Simulation summary

Calculations on hexagonal close-packed yttrium with GGA-PBE yield a density of electronic states g(E) within roughly 0.2 eV on either side of the Fermi level of 1.935 states/eV per atom and an average band velocity magnitude at E<sub>F</sub> of 2.808 10⁵ m/s.
With GW (G₀W₀@PBE), we obtain for GaAl3As4 (P-4m2) a theoretical band gap of 1.88 eV. Experimentally, Ga0.25Al0.75As (alloy, F-43m) has a band gap of 2.0 eV (300 K, indirect, Schottky barrier photoresponse).
Calculations on GaAlN<sub>2</sub> (R3m, no. 160) with vdW-DF-cx yield an electron effective mass of 0.23 m0.
Calculations on Ta<sub>2</sub>GeSi<sub>3</sub> (P4mm, no. 99) with r²SCAN yield a basal-plane ρ<sub>e</sub>-ph at room temperature of 9.677 uOhm cm, a phonon-limited electrical resistivity ρ<sub>c</sub> at room temperature of 13.53 uOhm cm, an electron-phonon coupling strength λ of 0.296 and a mean free path of electrons at room temperature of 12.95 nm. In experiments on TaGe0.5Si1.5 (alloy, P6222), the resistivity is 73 μΩ cm (298 K).
Calculations on NbSiAs (P4/nmm, no. 129) (pressure: 6 GPa) with DFT-LDA yield a theoretical band gap of 0.00 eV. Experimentally, NbSiAs (PbFCl type, P4/nmm) at ambient pressure has a band gap of 0 eV (a metal, no gap).
With GGA-PBEsol, we obtain for TaV2CN2 (P3m1) an electron-phonon resistivity at 300 K of 22.5 uOhm cm.
With GGA-PBEsol, we obtain for Hf<sub>2</sub>TiB<sub>6</sub> (R-3m, no. 166) a V/N of 9.3 Å³ per atom.
Calculations on B1 potassium iodide with GGA-PBE yield a compression modulus of 11 GPa. When it is measured, the bulk modulus is 11.7 GPa (NaCl structure, 298 K, adiabatic).
With EAM (force field), we obtain for γ-TiAl (P4/mmm) (remark: without LO-TO splitting) a highest Γ-point phonon frequency of 411 cm^-1.
With PET-OMAD-S (machine-learned potential), we obtain for rock-salt strontium telluride a G<sub>H</sub> of 20.37 GPa, an E<sub>VRH</sub> of 50.55 GPa, a C11 of 80.71 GPa, a C12 of 8.36 GPa, a C44 of 13.60 GPa and a largest normal-mode wavenumber at the simulation cell's Brillouin-zone center of 126.3 cm^-1.
With PET-OMAD-S (machine-learned potential), we obtain for MgCd<sub>3</sub>O<sub>4</sub> (Pm-3m, no. 221) (remark: doubtful: the cell and its end members may not have kept one structure) a mixing energy relative to CdO and MgO in the Fm-3m structure of 82.89 meV atom⁻¹.
With GGA-PBEsol, we obtain for HfTiSi (F-43m) a formation enthalpy of 0.46 eV per atom.
Calculations on Ba (Im-3m) with GGA-PBEsol yield a lattice parameter along the a axis of 4.881 Å, a density of 3.922 g/cm3, a mean nearest-neighbour (NN) spacing of 4.227 Å and a mean separation ⟨d⟩ between barium and its 8 closest neighbors of 4.227 Å. When it is measured, a = 5.025 Å (293 K) and the density is 3.6 g/cm³ (bcc).
Calculations on TiRu (Pm-3m, no. 221) (fixed ZrRu cell) with r²SCAN yield an electron-phonon resistivity at 300 K of 12.4 uOhm cm.
Calculations on distrontium silicide (Pnma, no. 62) with SCAN yield a theoretical band gap of 0.57 eV.
Calculations on rock-salt potassium chloride with GGA-PBEsol yield a reciprocal of the direction-averaged inverse hole effective mass of 1.585 m0, a G<sub>H</sub> of 9.98 GPa, an E<sub>VRH</sub> of 25.40 GPa, a C11 of 43.60 GPa and a C12 of 6.12 GPa. When it is measured, the shear modulus is 9.9 GPa (single crystal, geometric mean [C44(C11-C12)/2]^1/2 from single-crystal stiffnesses), the Young's modulus is 24.1 GPa, the C11 is 39.5 GPa (single crystal) and the C12 is 6.6 GPa (rocksalt).